Co2RuPtSi8 (Pmm2) by PBE => mass per unit volume 6.203 g/cm³, mean nearest-neighbor separation 2.344 Å, length of lattice vector a 3.835 Å, b 5.678 Å, lattice parameter c 7.852 Å, mean distance d_avg of the 8 nearest atoms from the Pt site 2.506 Å
Co7PtPd6 (No. 123) by MACE-MPA-0 (machine-learned potential) (remark: without LO-TO splitting) => top zone-centre optical mode 212 cm-1